GaN(0001) with a 3:4 F:top-layer Ga ratio, after substitution of 2.9 N nm⁻² by 3 F apiece, 1.05 nm^2 surface supercell by r²SCAN+rVV10 (remark: a rebuilt layer, which a real surface needn't reach; the polar slab has an unscreened field) => average Bader charge before modification on lifted surface Ga bonded to 3 added F 1.79 e, average Bader atomic charge after the modification, for lifted surface Ga bonded to 3 of the added F 2.17 e, mean length of the intact back bonds to F before the modification (lifted surface Ga bonded to 3 F of the added atoms) 1.964 Å, mean length of the intact back bonds to F after the modification (lifted surface Ga bonded to 3 F of the added atoms) 1.923 Å
H/Si(111) (initially one H atop each surface Si) with 2.6 × 10¹⁴ cm⁻² of added HF, recoil ejection of F from the surface, kick along the outward normal to the F atom, which has 1 F-Si bond to the surface and is outermost, 1.15 nm² cell at 0 K, one trajectory after a recoil of 4.881 eV, the departing fragment being the kicked atoms with any ligands that hung on them, less any that have broken away by r²SCAN molecular dynamics => vertical rise of the escaping fragment at 7.88 fs 0.54 Å, vertical rise of the escaping fragment at 16.75 fs 1.03 Å, vertical rise of the escaping fragment at 33.25 fs 1.52 Å, vertical rise of the escaping fragment at 55.75 fs 2.02 Å, vertical rise of the escaping fragment at 142.75 fs 2.50 Å
α-cristobalite SiO$_{2}$(101) at a hydroxyl coverage of 4.9 nm⁻² (one OH per silanol Si), reaction O-H* + O-Zr(NMe2)3* → (O)2Zr(NMe2)2* + HNMe2 (later ligand exchange; following O-H* + Zr(NMe2)4 → O-Zr(NMe2)3* + HNMe2; the grafted Zr is bonded to one O and one OH of the surface), slab area 1.63 nm² per cell by r²SCAN+rVV10 (remark: the starting surface has a lower form) => E$_{HOMO}$ (slab, vs. vacuum, after reaction, any gas product removed) -5.48 eV, vacuum-referenced LUMO level of the slab after the step and desorption of any gaseous product -1.69 eV, change in slab dipole per cell along the outward normal from before to after the step, once any volatile product has left 0.19 e Å
β-Ga$_{2}$O$_{3}$, Be on the Ga site (Be$_\text{Ga}$), tetrahedral Ga site, +1 charge state, free-carrier scattering neglected, directionally averaged by HSE06 (partly with r²SCAN force constants) + T-matrix and Boltzmann transport (remark: the same calculation in r2SCAN missed its lab check on dopants that give free carriers; the defect's scattering is probably a little low) => defect concentration for a 10% reduction in lattice thermal conductivity at room temperature 3.6e+19 cm⁻³, defect concentration for a 50% reduction in lattice thermal conductivity at room temperature 5.8e+20 cm⁻³